DFT results

SevenNet-l3i5 (machine-learned potential) gives GaCdMn₂ (P4/mmm) a lowest optical phonon at the zone centre (negative if imaginary) of 100.3 cm⁻¹.
SevenNet-0+D3(BJ) (machine-learned potential) predicts that C4H6N6S3 (C2/c) has a lowest optical phonon at the zone centre (negative if imaginary) of 25.45 cm⁻¹.
MACE-MPA-0 (machine-learned potential) gives Ag₃Sb₂ (Ibam) a lowest optical phonon at the zone centre (negative if imaginary) of 24.58 cm⁻¹.
PET-OMat-S (machine-learned potential) predicts that AlCu₄La₅ (P4/mmm) has a lowest optical phonon at the zone centre (negative if imaginary) of 30.25 cm⁻¹.
PET-OMat-S (machine-learned potential) gives InZn₂La (Pmma) a lowest optical phonon at the zone centre (negative if imaginary) of 44.62 cm⁻¹.
r2SCAN meta-GGA predicts that Ba2BiPO6 (Fm-3m) has a lowest optical phonon at the zone centre (negative if imaginary) of 108.8 cm⁻¹.
HSE06+D3(BJ) predicts that C4H3N3 (Pc) (at 3 GPa) has a lowest optical phonon at the zone centre (negative if imaginary) of 79.01 cm⁻¹.
MACE-MPA-0 (machine-learned potential) gives CaBPO5 (P3221) a lowest optical phonon at the zone centre (negative if imaginary) of -119.6 cm⁻¹.
DFT-LDA gives CdZn3S3Te (R3m) a lowest optical phonon at the zone centre (negative if imaginary) of 56.44 cm⁻¹.
MACE-MPA-0 (machine-learned potential) gives Au₃Ni₂Y₃ (P-62m) a lowest optical phonon at the zone centre (negative if imaginary) of 69.66 cm⁻¹.
SevenNet-l3i5 (machine-learned potential) gives Hf₂AlLiO₆ (Pmm2) a lowest optical phonon at the zone centre (negative if imaginary) of -277.0 cm⁻¹.
DFT (PBEsol) predicts that Ni₄Ta₃ (I4/mmm) has a lowest optical phonon at the zone centre (negative if imaginary) of 78.26 cm⁻¹.